First-principles data

formula & symmetry & system & experiment & functional & remark & result \\
\hline
L11 CoPt & R-3m & spins alternating (0001) planes & CoPt (CuAuI type, P4/mmm): ordered moment 1.6 μB (for Co, ordered) & DFT-PBEsol & - & density of states within about 0.4 eV of the Fermi energy 1.472 states/eV per atom; maximum local spin moment 1.743 μ_B; energy difference ΔE relative to the calculation started from ferromagnetic (FM) order 80.54 meV per Co atom \\
ordered ReS1.25Se0.75 & No. 6 & - & - & optB88-vdW & - & density of states within about 0.4 eV of the Fermi energy 0.339 states/eV per atom \\
rhombohedral B$_{13}$C$_2$ & - & (10-10) in-plane biaxial strain of +1.5%, no out-of-plane cell relaxation & - & r2SCAN+rVV10 & - & density of states within about 0.4 eV of the Fermi energy 0.202 states/eV per atom \\
Fe$_2$PtPd & P4/mmm & - & - & optB88-vdW & - & density of states within about 0.4 eV of the Fermi energy 0.769 states/eV per atom; degree of spin polarisation around E$_F$ -54.74 %; maximum local spin moment 2.937 μ_B \\
HfWTi$_2$O$_8$ & Pm & ε$_{biax}$ = +0.5% in the (001) plane & - & DFT-PBE & doubtful & density of states within about 0.4 eV of the Fermi energy 0.424 states/eV per atom \\
ordered Hf$_{0.75}$Ti$_{0.25}$W$_2$ & R3m & - & - & WC & - & density of states within about 0.4 eV of the Fermi energy 0.479 states/eV per atom \\
ZnMn$_2$Se$_4$ & Fd-3m & under uniaxial strain of +1.5% in the [001] direction, other dimensions fixed & - & DFT-PBEsol & - & density of states within about 0.4 eV of the Fermi energy 0.497 states/eV per atom; degree of spin polarisation around E$_F$ 34.77 %; maximum local spin moment 3.590 μ_B; E$_{strained}$ − E$_{unstrained}$ 0.485 meV per atom; uniaxial stress σ (positive in tension) 0.995 GPa \\
MoReS$_3$Se & Pmm2 & -0.8% strain applied along the [010] axis & - & optB88-vdW & - & density of states within about 0.4 eV of the Fermi energy 0.446 states/eV per atom \\
Ta$_3$Mo$_3$Si$_2$C$_4$ & P3m1 & - & - & DFT-PBE & - & density of states within about 0.4 eV of the Fermi energy 0.482 states/eV per atom \\
Bi & P4/nmm & - & - & WC+SOC & - & density of states within about 0.4 eV of the Fermi energy 0.570 states/eV per atom \\
TiSSe & P6$_3$mc & - & - & PBE+D3(BJ) & doubtful & density of states within about 0.4 eV of the Fermi energy 0.362 states/eV per atom \\
W$_2$MoVS$_8$ & Pmm2 & ε$_{biax}$ = -3% in the (010) plane & - & PBE+D3(BJ) & - & density of states within about 0.4 eV of the Fermi energy 0.250 states/eV per atom; E$_{strained}$ − E$_{unstrained}$ 29.07 meV per atom; average in-plane normal stress (+ tensile, − compressive) -9.352 GPa \\
ordered Hf$_{0.4}$Zr$_{0.6}$S$_2$ & I4/mmm & - & - & DFT-PBEsol & - & density of states within about 0.4 eV of the Fermi energy 0.244 states/eV per atom \\
RuO2 & Pa-3 & at 6 GPa & - & SCAN & - & density of states within about 0.4 eV of the Fermi energy 0.475 states/eV per atom \\
IrCo$_2$Cu$_2$Al$_{10}$ & P4mm & ε$_{biax}$ = +2% in the (001) plane & - & DFT (LDA) & - & density of states within about 0.4 eV of the Fermi energy 0.443 states/eV per atom \\
ordered Hf$_{0.5}$Ti$_{0.5}$Se$_2$ & Pmmn & at a pressure of 5 GPa & - & DFT-r2SCAN & - & density of states within about 0.4 eV of the Fermi energy 0.171 states/eV per atom \\